At the r2SCAN level, Mn2IrCo2PdGa2 (space group P-4m2) (+2.4% biaxial strain in the (001) plane) shows a cell parameter a of 4.311 Å, a c of 5.753 Å, a crystallographic density D_x of 10.34 g/cm^3, an average nearest-neighbour interatomic distance of 2.587 Å, a minimum first-shell coordination distance d_min of Pd of 2.597 Å and a longest Pd–X distance (X = first-shell neighbor) of 2.601 Å.

According to r2SCAN, Cr2NbWN4 (space group P3m1, trigonal) (under biaxial strain of +0.8% in the (0001) plane) has a cell parameter a of 3.183 Å, a c of 10.34 Å, a crystallographic density D_x of 7.999 g/cm^3, an average nearest-neighbour interatomic distance of 1.922 Å, a minimum first-shell coordination distance d_min of W of 1.995 Å and a longest W–X distance (X = first-shell neighbor) of 2.145 Å.

According to HSE06+D3, C2H8ClN5O (space group P-1) (remark: doubtful: two programs disagree under rVV10) has a cell parameter a of 6.214 Å.

At the PBEsol level, FeRhPd2 (space group P4/mmm, tetragonal) (↑↑ spin arrangement) shows a cell parameter a of 3.773 Å, a c of 3.852 Å, a crystallographic density D_x of 11.25 g/cm^3 and an average nearest-neighbour interatomic distance of 2.668 Å.